## non-crystalline InGaZnO₄, O atom (bonded to 2 In, 1 Ga and 1 Zn; 3.42 Å from the defect) at interstitial H (charge -1; as H on metal; nearest metals In at 1.8 Å, In at 1.9 Å, Ga at 3.1 Å, Ga at 3.2 Å and Zn at 3.4 Å)
DFT (r2SCAN) results
remark: not checked against measurements; a learned potential made the glass; usually not the lowest form at this charge; includes a lasting rearrangement of the glass; without the cell's charged background, about 0.2 eV higher per unit of positive charge; with the core hole its sign may differ
initial-state O 1s core-level shift (CLS) from the mean O binding energy in the defect-free film: 0.20 eV
defect-induced initial-state shift in the O 1s binding energy of the same atom: 0.01 eV